First-principles data

With DFT (r2SCAN), we obtain for CaRh2Zn2 (space group P4/mbm) a Re(ε) at 633 nm of -2.1 and an ε″(633 nm) of 13.

With DFT (r2SCAN), we obtain for LaAlSn (space group P-6m2) a distance between the nearest aluminum and tin atoms of 2.65 angstrom and a distance between the nearest lanthanum and tin atoms of 3.45 angstrom.

With DFT (r2SCAN), we obtain for LaCeZn2As2O2 (space group P4mm) a volume dependence of the magnetic moment, ∂ln m/∂ln V of 0.23 and a modulus of hydrostatic compression of 70.2 GPa.

With DFT (r2SCAN), we obtain for Pd8BBi2 (space group C2/m) an absolute value of the nuclear quadrupole coupling constant of bismuth of 159 MHz and a highest-frequency Bi NQR line of 25.8 MHz.

Calculations on C11H11BrO2S (space group Cc) with r2SCAN + spin-orbit coupling yield a hole-band spin splitting of 0.00 meV and a magnitude of the conduction-band spin splitting of 0.00 meV.

Calculations on Rb2TlAs (space group P2_1/m) with r2SCAN+rVV10 yield a Bader volume averaged over Rb sites of 32.5 Å^3, a Bader volume averaged over Tl sites of 43.9 Å^3 and a Bader volume averaged over As sites of 45.5 Å^3.

Calculations on ScCo3Ru3P4 (space group P-6m2) with DFT (r2SCAN) yield an electric field gradient V_zz at Sc of -1.81 ×10²¹ V/m², an asymmetry parameter η of the Sc EFG tensor of 0.03, an absolute value of the nuclear quadrupole coupling constant of scandium of 9.64 MHz, a highest-frequency Sc NQR line of 2.07 MHz, an electric field gradient V_zz at Co of -2.18 ×10²¹ V/m² and an asymmetry parameter η of the Co EFG tensor of 0.59.

With r2SCAN+rVV10, we obtain for Rb2NaLuI6 (space group Fm-3m) a volume per atom of 42.8 A^3/atom.

With DFT (r2SCAN), we obtain for hafnium disulfate (space group Pnma) an electron DOS effective mass of 4.5 m_e, a conduction-band effective DOS at 300 K of 2.4e+20 per cm³, an energy difference between the first and second conduction bands of 0.00 eV, an effective mass of holes of 8.2 m_e, a hole density-of-states effective mass of 10 m_e and a valence band effective density of states N_v at 300 K of 8.2e+20 per cm³.

Calculations on AgAlF5 (space group Immm) with DFT (r2SCAN) yield a formation energy relative to the convex hull of 61 meV atom⁻¹, a cohesive energy per atom of 4.27 eV/atom and a theoretical density of 4.24 g/cm³.

With r2SCAN+rVV10 shifted to the HSE06 gap, we obtain for NaSrBiSe3 (space group P2_1/m) a theoretical offset of the absorption onset above the band gap of 0.23 eV, an E_onset (direct absorption, α = 10/μm) of 2.94 eV, a 589 nm absorption coefficient due to k-conserving transitions of 0.00 per μm and an ideal solar conversion efficiency of a 0.5 micron thick PV cell without phonon-assisted absorption of 12.6 %.

Calculations on Ca2Pd3Al9 (space group C2/c) with DFT (r2SCAN) yield an electronic density of states at the Fermi level N(E_F) of 0.17 per eV per atom.